First-principles data

formula, case, functional, remark, result
amorphous indium gallium zinc oxide with an atomic ratio of In:Ga:Zn = 2:1:3, O atom (of those within 4 Å) whose 1s level changes most at an O vacancy (charge 0), LAK on r²SCAN geometries, such values missed their lab check; a learned potential made the glass; some sites may ionize in a larger cell; some sites include a lasting rearrangement of the glass, "¹⁷O NMR quadrupolar coupling magnitude abs(C_Q), averaged over 8 sites 3.51 MHz; 8-site minimum of the magnitude of C_Q = eQV_zz/h for O-17 1.73 MHz; 8-site maximum of the magnitude of C_Q = eQV_zz/h for O-17 4.89 MHz; ¹⁷O NQCC (C_Q) magnitude scatter (1σ, N = 8 sites) 1.18 MHz"
clean Ru(0001), "reaction Hf(NMe2)4 → C8H23HfN4* + H* (by C-H scission; Hf(NMe2)4 = tetrakis(dimethylamido)hafnium) at a full inhibitor layer of pyridine (bound by pyridine → pyridine*; 2.5 per nm²), less one molecule per cell,, 1.57 nm² supercell, gas pressure 10 Pa", transition-state theory on optB88-vdW//r²SCAN+rVV10, "not checked against measurements; other bonds change too; the inhibitors move aside, over an unknown barrier; with estimated vibrations", "Arrhenius activation energy of the surface reaction starting from the adsorbed state at 250 °C 0.13 eV; log10 of the rate constant from the adsorbed state in s⁻¹ at 250 °C 7.4; log kb (base 10, backward reaction, s⁻¹) at 250 °C 8.5; log10 of the reaction probability per surface collision at 250 °C -0.7"
monoclinic HfO2, "Ta_Hf, charge -1, spin 1, about C1 symmetry, nucleus: O with 3 Hf at 2.12 to 2.21 Å and 1 Ta at 2.24 Å, 2.24 Å from the atom with the most spin", HSE06, -, site-projected net spin of p character (PAW sphere) 0.004 electrons
"amorphous silicon nitride with excess silicon and 13 at.% incorporated H (SiN:H, simulated as Si52N56H16)", "reaction Si-H + HF → Si-F + H2 of one molecule with one Si-H bond, at the bond with the lowest TS energy found", r²SCAN+rVV10, "barely checked against measurements; the glass is a bond-switching model; probably about 0.2 eV too low, to judge by coupled cluster on molecules", reaction barrier measured from the molecule's most stable state beside the bond 1.10 eV
"monolayer SnS2 on monolayer ZrS2 (parallel, AbC BcA stacking)", "stacking listed bottom to top, anions in uppercase, layers strained to a common in-plane lattice constant", optB86b-vdW, not checked against measurements; sensitive to the choice of valence shells, E − E(AbC AbC) 18.27 meV per unit cell; vertical distance between the nearest atomic planes of adjacent layers 3.035 Å
gaseous GeCl3I, name: trichloroiodogermane, ωB97M-V//ωB97X-D3(BJ), -, I 5p character of the excess-electron orbital in the relaxed anion 33 %; Ge 4s character of the excess-electron orbital in the relaxed anion 29 %; Cl 3p character of the excess-electron orbital in the relaxed anion 28 %; Ge 4p character of the excess-electron orbital in the relaxed anion 7 %; r_rms of the extra electron's orbital in the relaxed anion 2.5 Å
a-SiO2 with an OH site density of 4.1 sites/nm², "reaction [C5H8O2]H* + RuO4 → [C5H8O2]ORuO2(OH)* at a full inhibitor layer of pivalic acid (bound by tBuCOOH + OH* → C5H9O2* + H2O; 2.8 per nm²), cell footprint 1.45 nm²", r²SCAN+rVV10, not checked against measurements; one patch of a glass that a learned potential made; the slab has a lower form, "apparent barrier (transition state vs. separated reactants) 0.91 eV; energy barrier with respect to the adsorbed state 1.48 eV; reaction energy before product desorption, relative to the separated reactants -1.20 eV"
the gas-phase dissociation W(CO)2(N2)⁺ → W(CO)(N2) + CO⁺, -, ωB97M-V//ωB97X-D3(BJ), "not checked against measurements; unsure, as CCSD(T) disagrees; a ground state's spin is unsure", energy change on dissociation at 0 K 9.50 eV
"freestanding (100)-oriented film of θ-phase Al2O3 (C2/m, 6 cation layers thick)", "indexed on a 11.8 × 2.9 × 5.6 Å cell, 2×1 cell, with 2 × (O replaced by 2 F) on each face per 33 Å² cell", r²SCAN+rVV10, not checked against measurements, average bond distance in metal layer 1 counting inward from the surface (mean of top and bottom) 1.784 Å; average bond distance in metal layer 2 counting inward from the surface (mean of top and bottom) 1.850 Å; average bond distance in metal layer 3 counting inward from the surface (mean of top and bottom) 1.850 Å
the gas-phase dissociative ionization e⁻ + TaCl3 → TaCl2⁺ + Cl + 2 e⁻, -, B2GP-PLYP-D3(BJ)//ωB97X-D3(BJ), not checked against measurements; a ground state's spin is unsure, thermochemical onset at 0 K 12.58 eV
"a-InGaZnO4 (low density, 5.53 g/cc)", "In atom (neighbours O at 2.05, 2.09, 2.11, 2.15 and 2.49 Å; nearest metal Ga at 3.04 Å; 3.69 Å from the defect) at an O vacancy holding one H (charge 0; as H on metal; the missing O was bonded to 2 In and 1 Zn; nearest metals Zn at 1.9 Å, In at 2.2 Å, In at 2.2 Å, In at 3.2 Å and Zn at 3.2 Å)", LAK on r²SCAN geometries, not checked against measurements; a learned potential made the glass; it may ionize in a larger cell; the isotropic part lacks core polarization; this form is never the stable one in HSE06, ¹¹⁵In hyperfine tensor average (Axx + Ayy + Azz)/3 52.7 MHz; ¹¹⁵In hyperfine interaction along the principal axis of weakest coupling 51.2 MHz; middle eigenvalue of the In-115 hyperfine matrix (ordered by magnitude) 51.4 MHz; principal ¹¹⁵In hyperfine coupling constant of greatest magnitude 55.5 MHz
wurtzite Al0.75Sc0.25N with La on 4.17% of the cation sites, "stress-free, one quasi-random Al34Sc12La2N48 cell, single domain", r²SCAN+rVV10, not checked against measurements, stiffness matrix element C11 303 GPa; stiffness matrix element C12 143 GPa; stiffness matrix element C13 123 GPa; stiffness matrix element C33 252 GPa; stiffness matrix element C44 93 GPa